Computed values

- C8H12O5 [P-1]: r2SCAN+rVV10 shifted to the HSE06 gap principal refractive index at 589 nm (axis inclined 42° to c) 1.52, principal refractive index at 589 nm (axis inclined 49° to c) 1.65, refractive index at 589 nm in a direction 10° from the b axis 1.75
- Ga2Te2S [Imm2]: r2SCAN+rVV10 shifted to the HSE06 gap n (E ∥ a, λ = 589 nm) 3.19, index of refraction along b at a wavelength of 589 nm 3.19, refractive index n in the crystallographic c direction at λ = 589 nm 3.03
- P [Pm]: r2SCAN+rVV10 shifted to the HSE06 gap index of refraction along b at a wavelength of 589 nm 2.71, principal refractive index at 589 nm (axis inclined 13° to c) 3.67, RI at 589 nm (vibration direction 27° from a) 3.94 [measured: P (phase not stated): refractive index = 2.72 (at 589 nm, in the basal plane, uniaxial form)]
- Ba2EuV2O8 [R-3m]: r2SCAN shifted to the HSE06 gap refractive index for 589 nm light polarised normal to the c axis 2.56, refractive index n in the crystallographic c direction at λ = 589 nm 2.30
- Tb4OsCl4 [C2/c]: r2SCAN+rVV10 shifted to the HSE06 gap index of refraction along b at a wavelength of 589 nm 3.17, n(589 nm) nearly ⊥ bc 3.24, principal refractive index at 589 nm (axis inclined 7° to c) 4.05
- GdYV2O8 [I-4m2]: r2SCAN shifted to the HSE06 gap refractive index for 589 nm light polarised normal to the c axis 2.03, refractive index n in the crystallographic c direction at λ = 589 nm 2.21
- langasite-type Ba3Ga3NbSi2O14: r2SCAN shifted to the HSE06 gap refractive index for 589 nm light polarised normal to the c axis 1.82, refractive index n in the crystallographic c direction at λ = 589 nm 1.86
- K(NH3)2I [C2/c]: r2SCAN+rVV10 shifted to the HSE06 gap n(589 nm) nearly ⊥ bc 1.67, index of refraction along b at a wavelength of 589 nm 1.69, principal refractive index at 589 nm (axis inclined 4° to c) 1.73
- KMnNpCl6 [P-31c]: r2SCAN+U+rVV10 shifted to the HSE06 gap refractive index for 589 nm light polarised normal to the c axis 1.71, refractive index n in the crystallographic c direction at λ = 589 nm 1.67
- CsLiMo3O10 [Pnma]: r2SCAN shifted to the HSE06 gap n (E ∥ a, λ = 589 nm) 2.08, index of refraction along b at a wavelength of 589 nm 2.07, refractive index n in the crystallographic c direction at λ = 589 nm 2.07
- Mg2ZnN2 [I4/mmm]: r2SCAN shifted to the HSE06 gap refractive index for 589 nm light polarised normal to the c axis 2.55, refractive index n in the crystallographic c direction at λ = 589 nm 2.92
- CsEu(SO4)2 [P-3]: r2SCAN shifted to the HSE06 gap refractive index for 589 nm light polarised normal to the c axis 1.63, refractive index n in the crystallographic c direction at λ = 589 nm 1.66
- Y2Ti2SiO9 [C2/m]: r2SCAN shifted to the HSE06 gap refractive index n in the crystallographic c direction at λ = 589 nm 2.03, index of refraction for 589 nm light polarized perpendicular to the bc-plane 2.11, index of refraction along b at a wavelength of 589 nm 2.13
- Sc2TeO6 [P42/mnm]: r2SCAN shifted to the HSE06 gap refractive index for 589 nm light polarised normal to the c axis 1.95, refractive index n in the crystallographic c direction at λ = 589 nm 2.05
- FeF4 [P212121]: r2SCAN+U shifted to the HSE06 gap n (E ∥ a, λ = 589 nm) 2.00, index of refraction along b at a wavelength of 589 nm 1.99, refractive index n in the crystallographic c direction at λ = 589 nm 1.96
- Ce2AcCuN4 [Cmcm]: r2SCAN shifted to the HSE06 gap n (E ∥ a, λ = 589 nm) 3.69, index of refraction along b at a wavelength of 589 nm 3.87, refractive index n in the crystallographic c direction at λ = 589 nm 4.02
- Tl3TbAs2O6 [P-3m1]: r2SCAN shifted to the HSE06 gap refractive index for 589 nm light polarised normal to the c axis 2.25, refractive index n in the crystallographic c direction at λ = 589 nm 2.29
- YCrPoO6 [P-31c]: r2SCAN shifted to the HSE06 gap refractive index for 589 nm light polarised normal to the c axis 3.70, refractive index n in the crystallographic c direction at λ = 589 nm 2.21
- RbKNbBr6 [P-31c]: r2SCAN+rVV10 shifted to the HSE06 gap refractive index for 589 nm light polarised normal to the c axis 1.85, refractive index n in the crystallographic c direction at λ = 589 nm 1.84
- BiAs2S4 [P1]: r2SCAN+rVV10 shifted to the HSE06 gap refractive index at 589 nm in a direction 43° from the b axis 3.56, RI at 589 nm (vibration direction 20° from a) 3.79, principal refractive index at 589 nm (axis inclined 46° to c) 4.18
- SrGeMoO5 [C2/c]: r2SCAN+U shifted to the HSE06 gap refractive index n in the crystallographic c direction at λ = 589 nm 0.69, index of refraction for 589 nm light polarized perpendicular to the bc-plane 2.00, index of refraction along b at a wavelength of 589 nm 2.01
- BaErF5 [C2/c]: r2SCAN shifted to the HSE06 gap RI at 589 nm (vibration direction 37° from a) 1.54, principal refractive index at 589 nm (axis inclined 40° to c) 1.56, index of refraction along b at a wavelength of 589 nm 1.56
- MnCrTi(PO4)3 [R3c]: r2SCAN+U shifted to the HSE06 gap refractive index for 589 nm light polarised normal to the c axis 1.81, refractive index n in the crystallographic c direction at λ = 589 nm 1.85
- La2O3 [R-3c]: r2SCAN shifted to the HSE06 gap refractive index for 589 nm light polarised normal to the c axis 2.04, refractive index n in the crystallographic c direction at λ = 589 nm 2.01 [measured: La2O3 (P-3m1): refractive index = 2.03 (at 589 nm, only one index listed); La2O3 (phase not stated): refractive index = 1.88 (at 525 nm, approximate, for 500-550 nm)]
- K4AtBr3 [Cmmm]: r2SCAN shifted to the HSE06 gap with spin–orbit coupling n (E ∥ a, λ = 589 nm) 1.72, index of refraction along b at a wavelength of 589 nm 1.71, refractive index n in the crystallographic c direction at λ = 589 nm 1.72
- C10H16Li4N2O10 [P-1]: r2SCAN+rVV10 shifted to the HSE06 gap principal refractive index at 589 nm (axis inclined 43° to c) 1.53, RI at 589 nm (vibration direction 41° from a) 1.63, refractive index at 589 nm in a direction 25° from the b axis 1.65
- CsGaS2-mC16 [C2/c]: r2SCAN+rVV10 shifted to the HSE06 gap index of refraction for 589 nm light polarized perpendicular to the bc-plane 2.01, index of refraction along b at a wavelength of 589 nm 2.01, refractive index n in the crystallographic c direction at λ = 589 nm 2.13
- Ba2LaCrO6 [C2/m]: r2SCAN+U shifted to the HSE06 gap index of refraction along b at a wavelength of 589 nm 2.56, RI at 589 nm (vibration direction 26° from a) 2.64, principal refractive index at 589 nm (axis inclined 61° to c) 2.71
- C5H4MgN2O5 [P21]: r2SCAN+rVV10 shifted to the HSE06 gap index of refraction along b at a wavelength of 589 nm 1.57, principal refractive index at 589 nm (axis inclined 58° to c) 1.78, RI at 589 nm (vibration direction 29° from a) 1.88
- Fe2Ti3Nb(PO4)6 [P1]: r2SCAN+U shifted to the HSE06 gap principal refractive index at 589 nm (axis inclined 32° to c) 1.71, RI at 589 nm (vibration direction 53° from a) 1.75, principal refractive index at 589 nm (axis inclined 58° to c) 1.77
- SnS [Cmcm]: r2SCAN+rVV10 shifted to the HSE06 gap n (E ∥ a, λ = 589 nm) 2.85, index of refraction along b at a wavelength of 589 nm 2.92, refractive index n in the crystallographic c direction at λ = 589 nm 3.68 [measured: SnS (orthorhombic): refractive index = 3.6 (single crystal, infrared, extrapolated to zero wavelength, excluding lattice and free-carrier parts, infrared reflection)]
- Cu5O4(PO4)2 [P-1]: r2SCAN shifted to the HSE06 gap RI at 589 nm (vibration direction 20° from a) 3.08, principal refractive index at 589 nm (axis inclined 29° to c) 3.59, refractive index at 589 nm in a direction 41° from the b axis 4.58